DFT results

r²SCAN on HSE06 geometries predicts that Si on Ga's site next to interstitial H in zinc-blende GaP in F-43m (charge +1, spin 1/2, about C3v symmetry, nucleus: Ga with 4 P at 2.34 to 2.35 Å, 2.34 Å from the atom with the most spin, mean of 3 alike) (remark: this charge is never the stable one) has a spin-up minus spin-down electron count in the atom's Voronoi cell of 0.000 electrons. HSE predicts that C on O's site next to interstitial K in α-quartz SiO2 in P3221 (charge +1, spin 1, about C1 symmetry, nucleus: Si with 3 O at 1.61 to 1.63 Å and 1 C at 1.82 Å, 1.82 Å from the atom with the most spin) has a spin-up minus spin-down electron count in the atom's Voronoi cell of 0.037 electrons, a s-orbital spin population in the atom's PAW sphere of -0.007 electrons, a p contribution to the site's PAW-sphere spin magnetisation of -0.006 electrons and a d-projected spin magnetization within the atom's PAW sphere of 0.016 electrons. r²SCAN on HSE06 geometries gives Hg on Sn's site in rutile SnO2 in P42/mnm (charge -1, spin 1/2, about C2h symmetry, nucleus: Sn with 6 O at 2.03 to 2.08 Å, 3.72 Å from the atom with the most spin, mean of 2 alike) a spin-up minus spin-down electron count in the atom's Voronoi cell of 0.001 electrons. r²SCAN on HSE06 geometries predicts that Cr replacing Mg in rock-salt magnesium oxide (charge +1, spin 3/2, about Oh symmetry, nucleus: Cr with 6 O at 2.02 Å, part of the defect and with the most spin) has a spin-up minus spin-down electron count in the atom's Voronoi cell of 2.802 electrons. r²SCAN on HSE06 geometries gives Mn replacing Ga neighboring a N self-interstitial in alpha-gallium nitride (charge +1, spin 2, about Cs symmetry, nucleus: Ga with 4 N at 1.94 to 1.97 Å, 3.16 Å from the atom with the most spin, mean of 2 alike) (remark: a state with opposed spins is lower; not HSE06's ground state) a spin-up minus spin-down electron count in the atom's Voronoi cell of 0.007 electrons. r²SCAN on HSE06 geometries predicts that Mg on Si's site next to Si on N's site in beta-Si3N4 in P63/m (charge 0, spin 1/2, on the N site with 3 Si at a mean 1.73 Å, about Cs symmetry, nucleus: Si with 3 N at 1.74 to 1.77 Å and 1 Mg at 2.45 Å, 3.11 Å from the atom with the most spin) has a spin-up minus spin-down electron count in the atom's Voronoi cell of 0.259 electrons. PBEsol on HSE06 geometries gives Co replacing Si in zinc-blende Si0.5Ge0.5 (an ordered alloy, charge -2, spin 3/2, about Td symmetry, nucleus: Ge with 4 Si at 2.39 to 2.41 Å, 6.05 Å from the atom with the most spin, mean of 12 alike) a spin-up minus spin-down electron count in the atom's Voronoi cell of 0.017 electrons. PBEsol on HSE06 geometries predicts that Ba replacing Hf neighboring Ba replacing Hf in monoclinic hafnium oxide in P2_1/c (charge -1, spin 1/2, about C1 symmetry, nucleus: Hf with 8 O at 2.12 to 2.32 Å, 2.32 Å from the atom with the most spin) (remark: this charge is never the stable one) has a spin-up minus spin-down electron count in the atom's Voronoi cell of -0.009 electrons. DD-PBE0 on HSE06 geometries predicts that La replacing Zr neighboring Nb replacing Zr in monoclinic zirconia (charge -1, spin 1/2, about C1 symmetry, nucleus: La with 7 O at 2.27 to 2.45 Å, part of the defect, 3.37 Å from the atom with the most spin) has a spin-up minus spin-down electron count in the atom's Voronoi cell of 0.001 electrons. r²SCAN on HSE06 geometries predicts that Pd on Al's site in α-Al2O3 in R-3c (charge -1, spin 1, about C3 symmetry, nucleus: O with 4 Al at 1.82 to 2.01 Å, 4.22 Å from the atom with the most spin, mean of 3 alike) has a spin-up minus spin-down electron count in the atom's Voronoi cell of 0.006 electrons. DD-PBE0 on HSE06 geometries predicts that F replacing C neighboring Ge replacing Si in 4H-silicon carbide (4H polytype, charge 0, spin 1/2, on the hexagonal site of Si and the quasi-cubic site of C, about C1 symmetry, nucleus: Si with 4 C at 1.86 to 1.89 Å, 3.33 Å from the atom with the most spin) has a spin-up minus spin-down electron count in the atom's Voronoi cell of 0.019 electrons. r²SCAN on HSE06 geometries predicts that a S substitutional neighboring a C self-interstitial in C (carbon) in Fd-3m (charge +1, spin 1/2, about C1 symmetry, nucleus: C with 4 C at 1.50 to 1.56 Å, 2.19 Å from the atom with the most spin) has a spin-up minus spin-down electron count in the atom's Voronoi cell of 0.034 electrons. DD-PBE0 on HSE06 geometries gives interstitial H neighboring interstitial H in cubic yttrium oxide in Ia-3 (charge -1, spin 1/2, about C3 symmetry, nucleus: Y with 6 O at 2.25 to 2.34 Å, 4.44 Å from the atom with the most spin, mean of 3 alike) (remark: this charge is never the stable one) a spin-up minus spin-down electron count in the atom's Voronoi cell of 0.001 electrons. r²SCAN on HSE06 geometries gives F on O's site next to Zr on La's site in hexagonal La2O3 in P-3m1 (charge +1, spin 1/2, on the O site with 6 La at a mean 2.73 Å, about C1 symmetry, nucleus: La with 7 O at 2.37 to 2.97 Å, 3.57 Å from the atom with the most spin) a spin-up minus spin-down electron count in the atom's Voronoi cell of 0.070 electrons. HSE gives an Ag substitutional in diamond cubic silicon (charge +1, spin 1, about Cs symmetry, nucleus: Si with 3 Si at 2.33 to 2.36 Å and 1 Ag at 2.47 Å, 4.12 Å from the atom with the most spin, mean of 2 alike) (remark: the ground state is unsure) a spin-up minus spin-down electron count in the atom's Voronoi cell of 0.280 electrons, a s-orbital spin population in the atom's PAW sphere of 0.011 electrons, a p contribution to the site's PAW-sphere spin magnetisation of 0.107 electrons and a d-projected spin magnetization within the atom's PAW sphere of 0.003 electrons. r²SCAN on HSE06 geometries gives Cu replacing Hf in zircon-type hafnium silicate (charge -1, spin 1, about C2v symmetry, nucleus: Hf with 8 O at 2.12 to 2.29 Å, 3.45 Å from the atom with the most spin, mean of 2 alike) a spin-up minus spin-down electron count in the atom's Voronoi cell of 0.000 electrons.